Simulation summary

[HSE06@PBE] AlInS3 (space group C2/m): calculated direct gap E_g,dir = 2.057 eV
[PBE+U] NaFeF3 (space group Cmcm), no spin: calculated direct gap E_g,dir = 3.931 eV
[rev-vdW-DF2] Mo2SeTe3 (space group P3m1), P = 4 GPa: calculated direct gap E_g,dir = 0.967 eV
[DFT (r2SCAN)] alpha-cesium chloride (space group Pm-3m), P = 1.5 GPa: calculated direct gap E_g,dir = 5.784 eV; vs measured: CsCl (Pm-3m) at ambient pressure: band gap = 8.4 eV (approximate, exciton absorption not clearly separated, optical absorption)